Simulation summary

La4Y2O9 (C2/m), -1.5% biaxial strain in the (100) plane
functional: PBEsol
computed lowest direct band-gap energy E_dir: 3.853 eV